## Ca12Zn5In in Immm, (011) face, outermost layer a half-occupied layer of In, subsurface Ca
r2SCAN results
direction-averaged surface stress (tensile positive): 0.1 N/m

## BiMnS2Cl in Pnma, (100) face, outermost layer a half-occupied layer of S, subsurface Bi
r2SCAN results
direction-averaged surface stress (tensile positive): 0.2 N/m

## ordered TiGe1.5Si0.5 in Pmma, (100) face, outermost layer Ti2Ge3Si, subsurface Ti2Ge3Si
r2SCAN results
direction-averaged surface stress (tensile positive): 2.6 N/m

## C7H8BNO2 in P212121, (010) surface, ending in H (out of H2N) over 2 H (out of H2O), C (out of CH), C2H (out of C3H2), O, CH (out of C3H2), H (out of CH), 2 C, B, H, O (out of H2O), HN (out of H2N) and C
r2SCAN+rVV10 results
direction-averaged surface stress (tensile positive): 0.0 N/m

## Nb5Si3B in P63/mcm, (10-10) surface, ending in Si over Nb
r2SCAN results
direction-averaged surface stress (tensile positive): 4.1 N/m

## WFe2 in P63/mmc, (10-10) face, outermost layer W2Fe, subsurface 2 Fe
r2SCAN results
direction-averaged surface stress (tensile positive): 2.2 N/m

## Bi3ScS6 in R-3, (11-20) surface, ending in Bi over S
r2SCAN+rVV10 results
direction-averaged surface stress (tensile positive): 0.4 N/m

## Ca2RhPtZn in Imm2, (010) face, outermost layer Ca, subsurface RhPtZn
r2SCAN results
direction-averaged surface stress (tensile positive): 1.6 N/m

## ordered Sr0.8Ca0.2Te in I4/mmm, (110) face, outermost layer Sr4CaTe5, subsurface Sr4CaTe5
r2SCAN+rVV10 results
direction-averaged surface stress (tensile positive): 0.6 N/m

## TaW3 in Cmcm, (110) surface, ending in TaW over 2 W
r2SCAN results
direction-averaged surface stress (tensile positive): 3.6 N/m

## Pd13B2 in P-1, (103) face, outermost layer Pd13B2, subsurface Pd13B2
r2SCAN results
direction-averaged surface stress (tensile positive): 2.0 N/m

## Li4NbO4 in I4/m, (110) surface, ending in Li over O
r2SCAN results
direction-averaged surface stress (tensile positive): -0.4 N/m

## ordered Sr0.5Ca0.5Se in R-3m, (10-17) face, outermost layer a half-occupied layer of Ca, subsurface Se
r2SCAN+rVV10 results
direction-averaged surface stress (tensile positive): 0.1 N/m

## AgTaF6 in P42/mcm, (102) surface, ending in F over F and F
r2SCAN results
direction-averaged surface stress (tensile positive): 0.5 N/m

## Y4AlN3 in P63/mmc, (10-10) face, outermost layer Y2AlN2, subsurface Y4N2
r2SCAN results
direction-averaged surface stress (tensile positive): -0.7 N/m

## SrPd3O4 in Pm-3n, (100) surface, ending in half a plane of SrPd2 over PdO4
r2SCAN results
direction-averaged surface stress (tensile positive): 1.4 N/m

## Y5Sb3 in P63/mcm, (10-10) face, outermost layer Sb, subsurface Y
r2SCAN+rVV10 results
direction-averaged surface stress (tensile positive): 1.3 N/m

## Cu3Au-type Pt3Zn, (110) face, outermost layer a half-occupied layer of Pt, subsurface PtZn
r2SCAN results
direction-averaged surface stress (tensile positive): 2.2 N/m

## Fe2NiSi in F-43m, (100) surface, ending in half a plane of FeSi over FeNi
r2SCAN results
direction-averaged surface stress (tensile positive): 3.4 N/m

## CuTiF6 in P-1, (010) face, outermost layer F, subsurface 2 F
r2SCAN results
direction-averaged surface stress (tensile positive): 0.2 N/m

## Lu2Cr2C3 in C2/m, (001) face, outermost layer Lu, subsurface C
r2SCAN results
direction-averaged surface stress (tensile positive): 2.2 N/m

## Mg2TiRh5B2 in P4/mbm, (100) face, outermost layer Rh, subsurface Mg
r2SCAN results
direction-averaged surface stress (tensile positive): -0.8 N/m

## GdNiO3 in Pnma, (100) face, outermost layer 2 O, subsurface Gd
r2SCAN results
direction-averaged surface stress (tensile positive): 1.3 N/m

## RbCuPdF5 in Imma, (011) face, outermost layer a half-occupied layer of Cu, subsurface RbF2
r2SCAN results
direction-averaged surface stress (tensile positive): 0.2 N/m